## lithium niobate-type magnesium titanate
PBE0 results
computed band gap: 5.78 eV
experimental value: MgTiO3 (geikielite, R-3): band gap 3.7 eV

## AgNiRh₆ (space group P6̄m2)
LDA results
remark: doubtful: it includes the strain energy of another functional's geometry
energy of formation: 0.23 eV/atom

## S₂Se₄Zr₃ (space group C2/m)
PBE+D3(BJ) results
lowest optical phonon at the zone centre (negative if imaginary): 65.46 cm⁻¹

## F₄SrZn (space group P4/mmm)
PBEsol results
mean electron mass: 0.48 m_e

## AlIn5N6 (space group P31m)
PBE results
density: 6.314 g/cm³
mean distance to the nearest neighbour: 2.063 Å
lattice constant a: 6.064 Å
lattice constant c: 5.657 Å
mean distance from the In site to its 4 nearest neighbours: 2.184 Å

## Br₂CdCl₂Zn (space group Cm), +2% biaxial strain in the (100) plane
HSE06@PBE results
computed band gap: 4.15 eV

## AlCo₂Nb (space group P4/mmm)
PW91 results
density of states within about 0.2 eV of the Fermi level: 0.884 states/eV per atom
mean Fermi velocity: 2.452 10⁵ m/s

## MnMoO4 (space group Cmmm), +1% biaxial strain in the (010) plane, other dimensions held
LDA results
net moment: 0.38 μB/atom

## GaLiMo₂O₈ (space group P1̄), -1.2% biaxial strain in the (010) plane
r2SCAN results
remark: without LO-TO splitting
top optical phonon: 997 cm-1

## CsSrI₃ (cesium strontium iodide) (space group Cm)
rSCAN results
remark: doubtful
hole mass (harmonic mean over directions): 1.412 m_e

## BaSrTi₂O₆ (BST50) (space group Cm), +1% biaxial strain in the (001) plane
HSE06 results
computed band gap: 3.61 eV
experimental value: Ba0.5Sr0.5TiO3 (alloy, Pm-3m): optical gap 3.96 eV (film)

## Mo₂S₃Se (space group P3m1), +3.6% uniaxial strain along [1-100]
PBE+D3(BJ) results
mean electron mass: 0.62 m_e

## cubic PTO, started as Pmmm
LDA results
remark: doubtful: it includes the strain energy of another functional's geometry
energy relative to the P4mm structure: 11.52 meV/atom

## CuFe7C2 (space group P4/mmm), -0.5% biaxial strain in the (001) plane
LDA results
lattice constant a: 5.167 Å
lattice constant c: 3.699 Å
density: 8.047 g/cm³
mean distance to the nearest neighbour: 1.979 Å
shortest distance from Fe to its first shell of neighbours: 1.817 Å
longest distance from Fe to its first shell of neighbours: 2.600 Å

## BGaSb₂ (space group P4̄m2)
PBEsol results
bulk modulus: 72 GPa

## BiAs (bismuth arsenide) (space group R3m)
PBEsol results
remark: without LO-TO splitting
top optical phonon: 147 cm-1